Simulation summary

Formula & System & Method & Remark & C_Q(¹⁷O) [MHz] \\
\hline
amorphous InGaZnO4 & O atom (bonded to 3 In and 1 Ga; 2.25 Å from the defect) at an O vacancy holding two H (charge +2; as one H on metal and a hydroxyl; the missing O was bonded to 2 Ga and 1 Zn; nearest metals Ga at 2.0 Å, Zn at 2.1 Å, Ga at 2.5 Å, Ga at 3.1 Å and In at 3.4 Å) & HSE06 on r2SCAN geometries & such values missed their lab check; a learned potential made the glass & 1.30 \\